Simulation summary

- tetragonal Ba2Sc2Si2O [I4/mmm, tetragonal]: DFT-PBEsol atomic volume 24 Å3/atom
- cubic Zn4SiGeO8 [F-43m, cubic]: DFT-PBEsol atomic volume 10 Å3/atom
- Fe6ZnGe [P4/mmm]: DFT-HSE06 (remark: doubtful: it relaxed to a cell whose proportions differ from the given one's by over 8%) atomic volume 13 Å3/atom
- cubic LiK2AlCl6 [Fm-3m, cubic]: DFT-PBEsol atomic volume 23 Å3/atom